Computed values

Q: What does DD-PBE0 on HSE06 geometries give for Cr_C in cubic diamond (C) (charge -1, spin 1/2, about D2d symmetry, nucleus: Cr with 12 C at 1.78 to 2.57 Å, part of the defect and with the most spin) (remark: transition-metal guests' couplings missed their lab check; the orbital term is left out, and may be large)?
A: The ⁵³Cr dipolar hyperfine coupling A_dip (A∥ = A_iso + 2A_dip) is -23.0 MHz.

Q: What does LDA give for polar Pca2₁ ZrO2 with cation-site fractions of 3.12% Si and 3.12% Ti (fully relaxed Zr30SiTiO64 supercell, one special quasi-random structure) (remark: not checked against measurements; the polar phase is strongly distorted)?
A: The calculated band gap (counting any defect levels) is 3.14 eV.

Task: estimate the HSE06 ΔSCF on r²SCAN geometries result for an O atom (neighbours Ga at 1.92 Å (which has 4 O), Zn at 2.04 Å (4 O), Zn at 2.16 Å (5 O), In at 2.25 Å (5 O); 2.76 Å from the defect) at an O vacancy holding one H (charge +1; as H on metal; the missing O was bonded to 2 In and 2 Zn; nearest metals Zn at 1.8 Å, In at 2.2 Å, In at 2.2 Å, Zn at 2.9 Å and Zn at 3.5 Å) in amorphous In-Ga-Zn oxide (In:Ga:Zn = 5:1:3) (remark: not checked against measurements; a learned potential made the glass; without the cell's charged background, about 0.2 eV higher per unit of positive charge).
Answer: O 1s core-level binding energy shift relative to the O average in the defect-free film 0.53 eV

Q: What does PBEsol on rescaled r²SCAN geometries give for a substrate-free layer, 1.39 nm thick, parallel to the (111) plane of TiAl intermetallic [P4/mmm] (6 atomic monolayers, 300 K, J ∥ [11-2], 4-atom cell indexing) (remark: not checked against measurements; a lower magnetic state may have been missed)?
A: The Sharvin conductance per width GSh/W at a Fermi-level offset of -0.2 eV is 9.14 G₀/nm, the Sharvin conductance per width GSh/W at a Fermi-level offset of -0.1 eV is 9.39 G₀/nm, the Sharvin conductance per width GSh/W at a Fermi-level offset of +0.1 eV is 9.18 G₀/nm and the Sharvin conductance per width GSh/W at a Fermi-level offset of +0.2 eV is 9.01 G₀/nm.

Task: estimate the LDA result for anatase TiO2 co-doped with 1 In substituting for Ti and 1 interstitial H per 16 formula units (zero-stress geometry in Pm, lowest-energy atomic arrangement found, directions of the perfect anatase cell, taking a ≤ b) (remark: not checked against measurements; includes local shifts around the defects).
Answer: site-averaged Ti polar displacement δa 0.013 Å, average b-axis polar displacement of titanium atoms 0.000 Å and mean Ti polar displacement ⟨uc⟩ 0.000 Å

Q: What does LC-ωPBE give for a near-interface Si dangling bond backed by three O, SiO2 on Si(001) (3.1 Å into the amorphous SiO2 from interface 1, total charge 0, reaction: Si• + H2O → Si-OH + H) (remark: one path at one site in one model; the bonds that change differ from those named; the released atom ends up bonded, not free; not checked against measurements)?
A: The TS energy referenced to the separated reactants, neutral dangling bond and gas-phase H2O is 0.35 eV and the FS energy referenced to the separated reactants, neutral dangling bond and gas-phase H2O is -1.47 eV.

Task: estimate the LAK on r²SCAN geometries result for an In atom (with a share of the trapped electrons; neighbours O at 2.18, 2.22, 2.37, 2.38 and 2.52 Å; nearest metal Ga at 2.72 Å; 3.42 Å from the defect) at an O vacancy holding one H (charge -1; as H on metal; the missing O was bonded to 2 In and 1 Ga; nearest metals Ga at 1.9 Å, In at 2.1 Å, In at 2.3 Å, In at 3.2 Å and Ga at 3.3 Å) in amorphous In-Ga-O with In:Ga = 2:1 (remark: such values missed their lab check, which had only other elements; a learned potential made the glass; metals trap two of the electrons, and in HSE06 such forms are almost never as stable as charge +1).
Answer: ¹¹⁵In NMR quadrupolar coupling parameter C_Q -295 MHz and quadrupolar asymmetry 0.61

Task: estimate the ωB97X-D3(BJ) result for the gas-phase abstraction pathway from WBr5 + GeH3 to WBr4 + GeH3Br.
Answer: reaction entropy ΔSr (298 K, 1 bar) -3.3 J/(mol K) and zero-point energy correction to the reaction enthalpy 7.7 kJ mol⁻¹

Task: estimate the B2GP-PLYP-D3(BJ)//ωB97X-D3(BJ) result for the gas-phase dissociative ionization e⁻ + As(NEt2)2(OH) → As(NEt2)2⁺ + OH + 2 e⁻ (remark: not checked against measurements).
Answer: 0 K thermochemical threshold energy 9.11 eV

Task: estimate the PBE0-D3(BJ)//ωB97X-D3(BJ) result for the gas-phase dissociative electron attachment e⁻ + Pt(OH)(dmap) → Pt(dmap)⁻ (rearranged) + OH (dmap: 1-dimethylamino-2-propoxo) (remark: not checked against measurements).
Answer: 0 K thermochemical threshold energy 2.73 eV

Q: What does PBEsol + non-self-consistent spin-orbit coupling on rescaled r²SCAN geometries give for a free-standing 0.95 nm diameter [001] nanowire of PtSi [Pnma] (28 atoms per repeat, as Pt14Si14, 300 K, current along the wire) (remark: not checked against measurements; partly reconstructed from the ideal cut)?
A: The conductance in the ballistic limit (Fermi energy shifted by -0.2 eV) is 1.35 G₀, the conductance in the ballistic limit (Fermi energy shifted by -0.1 eV) is 1.22 G₀, the conductance in the ballistic limit (Fermi energy shifted by +0.1 eV) is 2.04 G₀ and the conductance in the ballistic limit (Fermi energy shifted by +0.2 eV) is 1.85 G₀.

Q: What does r²SCAN give for a Zn atom (neighbours O at 1.86 and 1.92 Å; H at 1.67 and 2.10 Å; nearest metal Zn at 2.82 Å; 1.59 Å from the defect) at an O vacancy holding two H (charge 0; as two H on metals; the missing O was bonded to 1 Ga and 3 Zn; nearest metals Zn at 1.6 Å, Ga at 2.0 Å, Zn at 2.2 Å, Zn at 2.3 Å and Ga at 3.3 Å) in amorphous Ga-Zn-O with Ga:Zn = 1:5 (remark: such values missed their lab check; a learned potential made the glass)?
A: The ⁶⁷Zn NMR quadrupolar coupling parameter C_Q is 45.0 MHz and the quadrupolar asymmetry is 0.52.

Q: What does r²SCAN give for W_i in MgAl2O4 spinel [Fd-3m] (remark: the spin is unsure; a lower state may be missing)?
A: The no. of unpaired electrons for defect charge -2 is 0.0, the μ_W in the PAW sphere at defect charge state q = +4 is 1.64 μB, the μ_W in the PAW sphere at defect charge state q = +3 is 2.48 μB, the μ_W in the PAW sphere at defect charge state q = +2 is 1.69 μB, the μ_W in the PAW sphere at defect charge state q = +1 is 0.83 μB and the μ_W in the PAW sphere at defect charge state q = -1 is 0.67 μB.

Task: estimate the HISS result for interstitial Zn near the interface of amorphous SiO2 on amorphous InGaZnO4 (model 2) (3.9 Å into the amorphous SiO2 from interface 2, bonded to 3 O at charge +2, unbonded at charge 0, Fermi level at the VBM of amorphous InGaZnO4, against hcp Zn) (remark: one site in one model; not converged with the cell's size; its depth differs with its charge; a hybrid's energy for a metal is a doubtful reference; not checked against measurements).
Answer: defect formation energy in charge state +2 -7.19 eV

Q: What does PBE0-D3(BJ) on r²SCAN+rVV10 geometries give for the reaction Sn-O + H2 → Sn-H + H-O of one molecule with one Sn-O bond in vitreous SnO2 (one bond selected for low TS and product energies, r = 1.93 Å, CN(attacked Sn) = 5 O, CN(leaving O) = 2 Sn, angle at the leaving atom 128°) (remark: the same calculation in r2SCAN+rVV10 missed its lab check on reaction energies; a learned potential made the glass; the search is unsure in glasses with a metal; reducing the cations instead may be far more favourable; the attacked bond doesn't fully break)?
A: The reaction energy relative to the gas-phase molecule and the pristine glass (negative = exothermic) is -0.85 eV.

Q: What does one-shot HSE06 on r²SCAN+rVV10 orbitals and geometries give for a freestanding ZrO2 membrane with (112) faces and 8 cation layers, derived from the tetragonal P42/nmc polymorph (indexed with a = 3.6 Å, b = 3.6 Å, c = 5.2 Å, slab cell relaxed in plane, per-area values normalized to the as-cut area, no adsorbates) (remark: not checked against measurements; the film left that phase as it relaxed, and what it became depends on the search)?
A: The surface excess energy per unit area relative to the parent crystal, averaged over both sides is 0.897 J/m^2 and the ΔE vs. bulk monoclinic (P21/c) is 355.6 meV per cation.

Task: estimate the r²SCAN result for Ni at the coincidence interface of Cu(111) with C-terminated 3C-SiC(-1-1-1) (substituting on the most open Cu site, one solute atom per 0.72 nm², matched at 13:9 surface cells, rotated by 13.9°, SiC strained by -1.4% and -1.4%) (remark: not checked against measurements; an idealized interface, with no sites tried inside the SiC).
Answer: energy of the segregated solute minus that of the solute on a substitutional site in bulk Cu 0.04 eV

Q: What does PBEsol ΔSCF on HSE06 geometries give for an O atom (bonded to 4 In at 2.08 to 2.31 Å; 2.1 Å from the defect's centre; 3.2 Å into the amorphous In2O3 from the interface) at an O vacancy (charge +2; 1.3 Å into the amorphous In2O3 from the interface) in a stack of amorphous HfO2 on amorphous In2O3 (remark: atoms' shifts narrowly missed their lab check; one small model of the interface; includes a wider rearrangement of the stack)?
A: The ΔEB(O 1s) referenced to the average line position inside the a-In2O3 layer without the defect is 0.22 eV, the ΔE_init(O 1s) relative to the mean binding energy inside defect-free a-In2O3 is 0.29 eV and the ΔBE(O 1s), final-state component, w.r.t. avg. BE inside defect-free a-In2O3 is -0.07 eV.

Q: What does HSE06 on r²SCAN+rVV10 geometries give for a 4-layer GaS stack with AbbA BaaB AccA CaaC stacking (anion positions in capital letters, lowest atomic plane first) (remark: not checked against measurements)?
A: The energy of the valence band top at the Gamma point measured from the vacuum level above is -6.282 eV, the layer-resolved VBM weight (layer 1, numbered bottom to top) is 13 %, the layer-resolved VBM weight (layer 2, numbered bottom to top) is 37 %, the layer-resolved VBM weight (layer 3, numbered bottom to top) is 37 %, the layer-resolved VBM weight (layer 4, numbered bottom to top) is 13 % and the energy of the conduction band bottom at M with the top-side vacuum level set to zero is -3.734 eV.

Q: What does r²SCAN give for calcium- and germanium-codoped wurtzite GaN, with 12.5% and 12.5% of cation sites occupied, respectively (fully relaxed Ga36Ca6Ge6N48 supercell, one special quasi-random structure) (remark: the same calculation in r2SCAN+rVV10 missed its lab check)?
A: The high-frequency dielectric constant perpendicular to the c axis is 5.58 and the ion-clamped dielectric constant parallel to c is 5.68.

Task: estimate the ωB97M-V//ωB97X-D3(BJ) result for the gas-phase dissociative ionization e⁻ + LaCp2H → LaCp2 + H⁺ + 2 e⁻ (remark: not checked against measurements).
Answer: 0 K thermochemical threshold energy 16.47 eV

Q: What does r²SCAN+rVV10 give for the band of the O-H stretch of weakly hydrogen-bonded OH bonded to Si (one mode per cell) at the reacting site after the step O-Mo(NMe2)3* → O-MoH(NMe2)2* + MeN=CH2 (earlier: Mo(NMe2)4 binds at O-H and loses NMe2 as HNMe2) on α-cristobalite SiO2(101) with 4.9 single silanols per nm² (1.6 nm² cell) (remark: the product may have lower forms)?
A: The average length of the stretching bonds is 0.985 Å, the longitudinal Cartesian force constant between the bonded atoms is 37.4 eV/Å² and the hydrogen-bond length from H to H is 1.87 Å.

Task: estimate the r²SCAN ΔSCF on r²SCAN+rVV10 geometries result for a C atom (bonded to 3 H and C; one of 2 alike) of intact adsorbed Ru(EtCp)2 on pristine Si0.5Ge0.5(100) with buckled dimers in a p(2×2) arrangement (coverage = 0.82/nm2) (remark: not checked against measurements; one random arrangement of the alloy; partly dissociated, with a bond stretched by over 18%).
Answer: core-level C 1s binding-energy shift (relative to C bonded to 3 H and C in gaseous Ru(EtCp)2) -0.32 eV, initial-state part of the C 1s shift (relative to C bonded to 3 H and C in gaseous Ru(EtCp)2) 1.09 eV and final-state (screening) part of the C 1s shift (relative to C bonded to 3 H and C in gaseous Ru(EtCp)2) -1.41 eV

Task: estimate the ωB97M-V/SMD//B3LYP-D4 result for the aqueous oxidation of the Si-Si bond of SiF3-SiH2PH2 (a cluster model of phosphorus-doped silicon) by HO2⁻ (3 more waters included explicitly, 1 mol dm⁻³ etchant, oxidation proceeds stepwise) (remark: this method missed its lab check; no saddle was found, so a constrained structure stands in for it).
Answer: electronic energy of the Si–O bond-forming first transition state with respect to the separated reactants -27.8 kJ mol⁻¹